First-principles data

MnPd$_4$Cu$_4$ (I4/mmm) | r²SCAN | magnetic moment per atom: 0.51 μ_B/atom
C$_{22}$H$_{14}$O$_3$ (P-1) | r2SCAN+rVV10 | effective hole mass along a direction 8 degrees from the crystallographic b axis: 4.6 m_e | hole mass 13° off [10−1]: 24 m_e
MnF5 (P21) | r2SCAN+U+rVV10 shifted to the HSE06 gap | RI (long-wavelength limit): 1.99 | high-frequency relative permittivity: 3.97 | index of refraction at 589 nm: 2.35 | static electronic birefringence: 0.307 | birefringence Δn at 589 nm: 0.516 | photon energy at which the direct absorption coefficient reaches 1 μm⁻¹: 2.20 eV
Na$_2$LiNpI$_6$ (R3) | r2SCAN+U | Li–I nearest-neighbor distance: 2.98 angstrom | Np–I nearest-neighbor distance: 3.12 angstrom | Na–I nearest-neighbor distance: 3.15 angstrom